DFT results

Q: What does WC give for BeO (P6_3/m, #176) (remark: doubtful: it includes the strain energy of another functional's geometry)?
A: The total energy with respect to the P42/mnm structure is 54.31 meV/atom.